First-principles data

G0W0@ωB97X-D3(BJ)//ωB97X-D3(BJ) gives gaseous Co(SiCl3)(CO)2 (name: dicarbonyl(trichlorosilyl)cobalt) (remark: not checked against measurements; a ground state's spin is unsure) a binding energy of occupied level 7 (counted from the highest, with levels of like energy grouped) of 10.8 eV, a binding energy of occupied level 8 (counted from the highest, with levels of like energy grouped) of 10.9 eV, a binding energy of occupied level 9 (counted from the highest, with levels of like energy grouped) of 11.1 eV, a binding energy of occupied level 10 (counted from the highest, with levels of like energy grouped) of 11.1 eV, a binding energy of occupied level 11 (counted from the highest, with levels of like energy grouped) of 11.2 eV and a binding energy of occupied level 12 (counted from the highest, with levels of like energy grouped) of 11.5 eV.
rev-vdW-DF2 predicts that Si$_{2}$H$_{6}$* → SiH$_{3}$SiH$_{2}$* + H* on Rh(211) precovered with 1.7 hfac nm⁻² (1.78 nm² cell, hfac: hexafluoroacetylacetonate) (remark: this method missed its lab check on clean surfaces' barriers; an adsorbed state may be short-lived; only a state on top of the layer, and a chemisorbed one may have been missed; it may split as it lands; the layer has a lower arrangement that the search missed; the search may have missed a lower arrangement of the layer; the saddle is mainly another motion than the bond's breaking) has an activation barrier from the adsorbed reactant of 0.15 eV.